## gas-phase reaction Ir(acac)(cod) → Ir(acac) + cod, acac: acetylacetonato, cod: 1,5-cyclooctadiene
CCSD(T)//PBE0-D3(BJ) results
remark: not checked against measurements
bond dissociation enthalpy at 298 K: 496.0 kJ/mol

## the gas-phase reaction Ta(NEt)Me3 → Ta(NEt)Me2 + Me
ωB97M-V//PBE0-D3(BJ) results
bond dissociation enthalpy at 298 K: 341.3 kJ/mol
Gibbs energy of reaction at 298 K and 1 bar: 297 kJ/mol
Gibbs energy of reaction at 500 K and 1 bar: 265 kJ/mol
Gibbs energy of reaction at 700 K and 1 bar: 234 kJ/mol

## gas-phase reaction TaEt2 → TaEt + Et
CCSD(T)//PBE0-D3(BJ) results
bond dissociation enthalpy at 298 K: 304.1 kJ/mol

## gas-phase reaction P(iBu)3 → P(iBu)2 + iBu
ωB97M(2)//PBE0-D3(BJ) results
bond dissociation enthalpy at 298 K: 306.9 kJ/mol

## the gas-phase reaction MoEt5 → MoEt4 + Et
ωB97M-V//PBE0-D3(BJ) results
bond dissociation enthalpy at 298 K: 115.6 kJ/mol
Gibbs energy of reaction at 298 K and 1 bar: 48 kJ/mol
Gibbs energy of reaction at 500 K and 1 bar: 4 kJ/mol
Gibbs energy of reaction at 700 K and 1 bar: -38 kJ/mol

## gas-phase reaction GaCl2(OCH2CF3) → GaCl2 + OCH2CF3
r2SCAN-D4//PBE0-D3(BJ) results
remark: not checked against measurements
bond dissociation enthalpy at 298 K: 343.9 kJ/mol

## the gas-phase reaction Zr(OMe)3(OtBu) → Zr(OMe)3 + OtBu
ωB97M(2)//PBE0-D3(BJ) results
remark: not checked against measurements
bond dissociation enthalpy at 298 K: 480.8 kJ/mol

## gas-phase reaction TiCp2(OiPr)2 → TiCp2(OiPr) + OiPr
ωB97M(2)//PBE0-D3(BJ) results
remark: not checked against measurements
bond dissociation enthalpy at 298 K: 298.7 kJ/mol